At the r²SCAN+U level, AgMn₂Cl₆ (P3̄1m, no. 162) shows a CIELAB lightness of 30, an a* (CIELAB colour) of 1, a yellowness (b*) of -1 and a C* value in CIELAB color space of 2.
According to r2SCAN meta-GGA, Hf₂Nb₃P₂ (C2/m, no. 12) has a CIELAB lightness of 77, an a* (CIELAB colour) of 2, a yellowness (b*) of 0.00 and a C* value in CIELAB color space of 2.